Calculated properties

## Mn$_{2}$NRuZn (P4/mmm, No. 123), magnesium replacing zinc, 1 out of 8
DFT-r2SCAN results
density of states within about 0.4 eV of the Fermi energy: 0.531 states/eV per atom
total spin magnetic moment of the cell: 0.001 μ_B
maximum atom-resolved spin moment: 3.197 μ_B

## Pd$_{4}$RhY$_{5}$ (P4/mmm, No. 123), (101) facet, t$_{film}$ = 13.5 Å
r2SCAN+rVV10 results
density of states within about 0.2 eV of the Fermi energy: 0.523 states/eV per atom

## Ge$_{3}$Pt$_{2}$W (Pmc2$_{1}$, No. 26), (010) facet, t$_{film}$ = 9.3 Å
DFT-PBEsol results
γ$_{surf}$: 2.39 J m-2

## Pt$_{2}$Si$_{3}$Ta (Pmc2$_{1}$, No. 26)
DFT-HSE06 results
density of states within about 0.4 eV of the Fermi energy: 0.233 states/eV per atom

## N$_{2}$NbY (P6$_{3}$/mmc, No. 194), zirconium replacing niobium, 1 out of 8
DFT-HSE06 results
density of states within about 0.4 eV of the Fermi energy: 0.103 states/eV per atom

## Nb2AsP (C2), Ta substituting for Nb (site 5 of 5), 1 in 16
r2SCAN+D3(BJ)-ATM+SOC results
remark: doubtful: it includes the strain energy of another functional's geometry
substitutional energy: 0.24 eV

## α′-Ag$_{3}$In, (311) facet, t$_{film}$ = 3.7 Å
WC results
workfunction: 4.08 eV

## CSi$_{9}$Sn$_{2}$ (P3m1, No. 156), phosphorus replacing silicon (site 6 of 9), 1 out of 27
DFT-PBEsol results
substitutional energy: 0.31 eV

## NbTaVW (F$\bar{4}$3m, No. 216)
HISS+SOC results
density of states within about 0.2 eV of the Fermi energy: 1.107 states/eV per atom
Fermi-surface average of v$_{F}$: 5.373 10⁵ m/s

## Fe2CoB2 (P4/mbm)
DFT-HSE06 results
total magnetic moment per atom: 1.33 μB/atom

## Sr2MgZn (R3m), Ca substituting for Mg, 1 in 7
DFT-HSE06 results
density of states within about 0.4 eV of the Fermi energy: 0.807 states/eV per atom

## Cd$_{2}$Ga$_{9}$La$_{3}$Zn (F222, No. 22)
BEEF-vdW results
formation energy: -0.45 eV atom⁻¹

## K$_{2}$Se$_{3}$Sn (P$\bar{1}$, No. 2), neutral missing potassium atom (6-fold site), simulation box of 36 atoms
DFT-PBEsol results
remark: doubtful: the moment doesn't fit the electron count, so bands are partly filled on this k-mesh
total spin magnetic moment of the cell: 0.751 μ_B
maximum atom-resolved spin moment: 0.118 μ_B

## Se$_{6}$TiZr$_{2}$ (P$\bar{3}$1m, No. 162), 2D slab, 2-layer
rev-vdW-DF2 results
CBM depth below vacuum: 5.48 eV

## GeNbPt (Pnma, No. 62), (001) facet, t$_{film}$ = 15.0 Å
DFT-PBEsol results
γ$_{surf}$: 2.04 J m-2

## Al$_{3}$CoIr$_{2}$Rh$_{3}$Ti$_{3}$ (Imm2, No. 44)
DFT-r2SCAN results
formation energy: -0.98 eV atom⁻¹